DFT results

pristine monoclinic HfO2(-111), reaction Hf(CF3COO)4* + 4 H* (on O) → Hf vacancy holding 4 H + Hf(CF3COO)4(g) at a top Hf atom (originally bonded to 6 O), surface area of 1.31 nm² per cell by r2SCAN+rVV10 (remark: not checked against measurements; a state may be metastable) → etch product desorption energy 6.79 eV
C-doped Ti(0001) (one substitutional dopant, site 4.5 Å below the surface), relaxed C position: off-site by RPBE on rescaled rev-vdW-DF2 geometries (remark: the same calculation in rev-vdW-DF2 missed its lab check on pure metals; magnetic, but relaxed without spin; metastable, as a structure with a displaced host atom lies over 1 eV lower) → substitutional defect formation energy (μ_C from gaseous CH4 minus 2 H2, μ_Ti from bulk solid Ti) 2.57 eV